Calculated properties

G0W0@r²SCAN (with r²SCAN's spin-orbit coupling added) gives PbCaSr [Pnma] a calculated lowest direct energy gap at the G0W0 level including spin–orbit interaction of 0.61 eV and a calculated ΔE_g (direct minus fundamental, SOC-corrected G0W0) of 0.00 eV.